Computed values

LDA run on trigonal ordered In₂.₅Al₀.₅N₂P (P3m1) finished: density of states within about 0.4 eV of the Fermi level = 0.100 states/eV per atom
AM05 run on MgCdTe2 (P1), Hg substituting for Cd (site 1 of 2), 1 in 8 (remark: doubtful: it includes the strain energy of another functional's geometry) finished: substitution energy = 0.51 eV
LDA run on orthorhombic AgLaCaSi₃ (Fmmm), neutral Si self-interstitial, 24-atom cell, μi = μi(pure element) (remark: doubtful: it includes the strain energy of another functional's geometry) finished: formation energy = 1.50 eV
SevenNet-0 (machine-learned potential) run on tetragonal Tl₂HSI (P4mm), As dopant on a S site, 1 of 6 replaced finished: substitution energy = 1.26 eV
r2SCAN run on Cd4Se3Te (P-4m2), neutral Te-on-Se antisite (site 2 of 2), 32-atom cell finished: calculated widest gap near the Fermi level = 0.943 eV, calculated gap between filled and empty levels = 0.943 eV
LDA run on Ti2Pt2In, (100) film, about 7 Å thick (on the ordered crystal's own axes), with Au for the outermost Pt finished: calculated band gap = 0.00 eV
HSE06 run on tetragonal AlGaSrSe₄ (101) (P4/nbm), t_film = 12.0 Å finished: electron affinity = 3.51 eV
r2SCAN run on tetragonal ZnPd₅Hf (P4/mmm) finished: lattice constant a = 4.034 Å, lattice constant c = 6.900 Å